Calculated properties

SrBiF5 (No. 15) by DFT-PBEsol → hole effective mass (harmonic mean over directions) 2.159 m_0
MnAu2Ga (Fm-3m), Ge substituting for Ga, 1 in 8 by AM05 → DOS within ~0.4 eV of EF 0.409 states/eV per atom, spin polarization P close to the Fermi level -21.63 %, maximum site-projected spin moment 3.852 μ_B
Zr4Zn2S (No. 12), (100) slab, thickness t = 13.3 Å by DFT-r2SCAN → DOS within ~0.2 eV of EF 1.056 states/eV per atom
ScGaN2 (C2/m) by HSE12s → computed energy band gap 2.56 eV
NaLiO2 (P63/mmc), (11-20) surface, 8.2 Å film by SevenNet-0 (machine-learned potential) → γ_surf 0.56 J/m²
LaPdSn2 (No. 63), (001) slab, thickness t = 4.6 Å by DFT-PBEsol → DOS within ~0.2 eV of EF 0.969 states/eV per atom
Ta2WMoN4 (P2/m), neutral Mo vacancy, 32-atom cell by DFT-PBEsol → DOS within ~0.4 eV of EF 0.340 states/eV per atom
MoIr3 (No. 194), (10-10) slab, thickness t = 4.7 Å by DFT (LDA) (remark: doubtful: it includes the strain energy of another functional's geometry) → γ_surf 3.73 J/m²
Pb6S5Te (No. 10), (110) slab, thickness t = 7.3 Å by DFT-r2SCAN → γ_surf 0.33 J/m²
ScRhNiZn (F-43m), Co substituting for Ni, 1 in 8 by rev-vdW-DF2 (remark: doubtful) → DOS within ~0.4 eV of EF 0.381 states/eV per atom
Ba2AgAu4Sb3 (C222) by WC → DOS within ~0.4 eV of EF 0.308 states/eV per atom
Zr3Ni4Bi2Sb2 (No. 42) by PBE0 → computed largest gap near EF 1.198 eV, computed highest occupied to lowest unoccupied eigenvalue gap 1.198 eV
Pt2Sn (No. 139), (100) slab, thickness t = 5.9 Å by DFT-HSE06 (remark: doubtful: it includes the strain energy of another functional's geometry) → γ_surf 1.41 J/m²
Nb9Ni2Pt16 (No. 71), closely spaced impurity pair by SevenNet-0 (machine-learned potential) → pair interaction energy (negative = attractive) 0.080 eV
ordered Cd0.2Hg0.8Te (No. 82), neutral tellurium self-interstitial (Te_i), cell size N_atoms = 30 by DFT-r2SCAN → maximum atomic displacement in the host lattice 1.388 Å
OsAl (No. 221), (110) slab, thickness t = 12.7 Å by DFT-PBEsol → E_vac − EF 5.02 eV